Simulation summary

Calculations on MnGe4 (space group Fmmm) with MVS yield an electronic density of states near the Fermi level (within about 0.4 eV) of 0.401 states/eV per atom and a largest single-site spin moment (m_max) of 2.572 Bohr magnetons.
Calculations on monoclinic W18O49 (+1.5% biaxial strain in the (001) plane) with DFT-r2SCAN yield an electronic density of states near the Fermi level (within about 0.4 eV) of 0.192 states/eV per atom and an average in-plane normal stress (+ tensile, − compressive) of 7.110 GPa.
With DFT-r2SCAN, we obtain for Hf7P3 (space group P63mc) an electronic density of states near the Fermi level (within about 0.4 eV) of 0.741 states/eV per atom.
With r²SCAN+D3(BJ), we obtain for Nb4Se3S5 (space group Cm) (Cm order with 50% unlike pairs) an electronic density of states near the Fermi level (within about 0.4 eV) of 0.521 states/eV per atom and an energy relative to the Cm ordering with 58% unlike pairs of 1.420 meV/atom.
Calculations on Ta2Co3NiSi6 (space group R3m) with vdW-DF-C09 yield an electronic density of states near the Fermi level (within about 0.4 eV) of 0.352 states/eV per atom.
With v2-sregTM, we obtain for Cd3Dy (space group I4/mmm) (+2.4% uniaxial strain along [110]) an electronic density of states near the Fermi level (within about 0.4 eV) of 1.007 states/eV per atom.
Calculations on Ta2WMoCo8 (space group P3m1) with optB88-vdW yield an electronic density of states near the Fermi level (within about 0.4 eV) of 1.565 states/eV per atom, a spin polarization around the Fermi energy of -8.06 % and a largest single-site spin moment (m_max) of 0.800 Bohr magnetons.
Calculations on Ca2LaYIn4Si4 (space group C2/m) with DFT-HSE06 yield an electronic density of states near the Fermi level (within about 0.4 eV) of 0.313 states/eV per atom.
With DFT-r2SCAN, we obtain for Ta6CrMo5 (space group Immm) (+1.5% biaxial strain in the (010) plane) an electronic density of states near the Fermi level (within about 0.4 eV) of 0.820 states/eV per atom, a strain energy of 8.996 meV/atom and an average in-plane normal stress (+ tensile, − compressive) of 5.856 GPa.
With DFT-PBEsol, we obtain for SrMg2Ir4Si4 (space group I-42m) (-3% uniaxial strain along [100]) an electronic density of states near the Fermi level (within about 0.4 eV) of 0.384 states/eV per atom, a strain energy of 8.930 meV/atom and a uniaxial stress (tension positive) of -5.387 GPa.
With r²SCAN+rVV10, we obtain for SrLaZn2Si2 (space group Pmma) an electronic density of states near the Fermi level (within about 0.4 eV) of 0.466 states/eV per atom.
Calculations on Ta2CrFe (space group Pm-3m) with v2-sregTM yield an electronic density of states near the Fermi level (within about 0.4 eV) of 0.656 states/eV per atom, a spin polarization around the Fermi energy of 24.05 % and a largest single-site spin moment (m_max) of 0.962 Bohr magnetons.
Calculations on Ba3Sr3Pb2SiGe3 (space group C2) with DFT-PBEsol yield an electronic density of states near the Fermi level (within about 0.4 eV) of 0.447 states/eV per atom, a G_VRH of 21.10 GPa, a Hill Young's modulus EH of 52.51 GPa, a ν_VRH of 0.244, a polycrystalline P-wave velocity of 3.305 km/s and a speed of sound (shear waves, polycrystal) of 1.922 km/s.
With r²SCAN+rVV10, we obtain for V6WPd (space group Fmmm) an electronic density of states near the Fermi level (within about 0.4 eV) of 0.869 states/eV per atom.
Calculations on HfZr3Co4Pd4In4 (space group P-43m) with mBEEF yield an electronic density of states near the Fermi level (within about 0.4 eV) of 0.320 states/eV per atom, a spin polarization around the Fermi energy of 37.09 % and a largest single-site spin moment (m_max) of 1.731 Bohr magnetons.
Calculations on TiNiPt2AlGa (space group Pmm2) (Pmm2 order with 100% unlike pairs) with DFT-HSE06 yield an electronic density of states near the Fermi level (within about 0.4 eV) of 0.474 states/eV per atom.
Calculations on Co3Ga2SnGe (space group C2/c) (no spin) with r²SCAN+rVV10 yield an electronic density of states near the Fermi level (within about 0.4 eV) of 0.579 states/eV per atom.
With r²SCAN+D3(BJ), we obtain for Ti2Pt3S3Se7 (space group P3m1) (at 1 GPa) an electronic density of states near the Fermi level (within about 0.4 eV) of 0.238 states/eV per atom.
Calculations on Hf3Co2Ni2Si5 (space group Pmm2) with DFT-r2SCAN yield an electronic density of states near the Fermi level (within about 0.4 eV) of 0.539 states/eV per atom.
Calculations on Hf4CO2N (space group P4/mmm) (on the lattice of Ti4CO2N) with mTASK yield an electronic density of states near the Fermi level (within about 0.4 eV) of 0.252 states/eV per atom.
Calculations on Ba6Tc2N6O (space group R-3) with MS-PBEl yield an electronic density of states near the Fermi level (within about 0.4 eV) of 0.586 states/eV per atom.
Calculations on Mg2Cu3Si-type Mn2Co3Ge with DFT (LDA) yield an electronic density of states near the Fermi level (within about 0.4 eV) of 1.246 states/eV per atom, a spin polarization around the Fermi energy of -38.66 % and a largest single-site spin moment (m_max) of 3.269 Bohr magnetons.
Calculations on ZrTiTa12W2 (space group Fm-3) with DFT-r2SCAN yield an electronic density of states near the Fermi level (within about 0.4 eV) of 0.907 states/eV per atom.
With DFT-r2SCAN, we obtain for Pb8Si7C (space group R3m) (on the lattice of Sn8Si7C) an electronic density of states near the Fermi level (within about 0.4 eV) of 0.173 states/eV per atom.